Calculated properties

According to HSE06, a defect pair of a tungsten dopant on a hafnium site and a magnesium dopant on a hafnium site in baddeleyite-type HfO2 (charge -1, spin 1/2, about C1 symmetry, nucleus: Hf with 7 O at 2.04 to 2.23 Å, 3.42 Å from the atom with the most spin) (remark: hardly checked against measurements for such a metal; the isotropic part lacks core polarization) has a principal ¹⁷⁷Hf hyperfine value (smallest in size) of 21.3 MHz, a principal ¹⁷⁷Hf hyperfine value (middle in size) of 22.0 MHz and a principal ¹⁷⁷Hf hyperfine value (largest in size) of 24.2 MHz.